Calculated properties

GW (G0W0@r²SCAN) gives In2GaAs3 in Imm2 (start: r²SCAN) a calculated band gap E_g of 0.5 eV.
GGA-PBEsol predicts that ScGaW3O12 in P213 has a particle flatness (Wulff model) of 1 and an elongation of the Wulff polyhedron of 1.
r²SCAN gives MoGa2 in Cmcm a formation energy from the elements of -0.2 eV/atom.
r²SCAN predicts that the (101) surface of CoPtP in P4/nmm (no spin) has a surface energy per unit area of 1.4 J m⁻².
r²SCAN predicts that Ir3Cu in P63/mmc (no spin) has a formation energy from the elements of 0.2 eV/atom.
r²SCAN predicts that CuAlTeS in Cc has a V/N of 22 Å³ per atom.
HSE gives SrAg2GeS4 in I-42m a valence band complexity factor N_v*K* from HSE06 of 1.1, a minimum effective mass of holes over all directions at the HSE06 level of 0.37 mₑ, a HSE06 hole effective mass along the heaviest direction of 0.99 mₑ, a minimum same-k energy spacing between the topmost valence band and the next near the valence band maximum in HSE06 of 1.67 eV, an assured N_v*K* for holes (HSE06) of 1.1 and an assured hole density-of-states effective mass (HSE06) of 0.50 mₑ.
HSEsol gives BiCu16Hg8Si7Te31I in Cm a calculated band gap E_g of 0.8 eV.